DFT results

We ran GGA-PBEsol on the band of the bend of CH bonded to two C and Mg (the 3rd highest in wavenumber of 4 such; 2 modes per cell) at the reacting site after the step O-SiMe3* + MgCp2 → O-Mg(C5H5)* + Si(C5H5)Me3 (earlier: SiMe3(NMe2) binds at O-H and loses NMe2 as HNMe2) on α-cristobalite SiO2(101) with 4.9 single silanols per nm² (1.6 nm² cell) (remark: such values missed their lab check in r2SCAN+rVV10; the product may have lower forms) and found that its intensity-weighted band center in the harmonic approximation is 852 cm-1.